HSE06 gives Y substituting for Si (Y_Si) in zinc-blende Si₀.₅Ge₀.₅ (F4̄3m) (an ordered alloy, charge 0, spin 1/2, about Cs symmetry, nucleus: Y with 4 Ge at 2.73 to 2.82 Å and 1 Si at 3.33 Å, part of the defect, 2.82 Å from the atom with the most spin) (remark: sensitive to the k-mesh) a N↑ − N↓ in the atom's Voronoi cell of 0.084 electrons, a s-orbital spin population in the atom's PAW sphere of 0.001 electrons, a p-orbital spin population in the atom's PAW sphere of 0.039 electrons, a N_d↑ − N_d↓ in the atom's PAW sphere of 0.054 electrons and an atomic f spin population ρ_f (PAW sphere) of 0.001 electrons.
rev-vdW-DF2 predicts that the reaction Ni(iPr-amd)2* → Ni(iPr-amd)* + iPr-amd* on Al/Ni-terminated NiAl(110) precovered with 8.5 H per nm² (1.64 nm² cell, iPr-amd: N,N'-diisopropylacetamidinate) (remark: this method missed its lab check on clean surfaces' barriers; the barrier may be far too high, as the path may not begin at the reactant's lowest pose; the surface itself rearranges; any barrier to entering the layer is left out; DFT didn't follow the whole path) has a transition-state energy referenced to the vapor-phase reactant of -1.00 eV.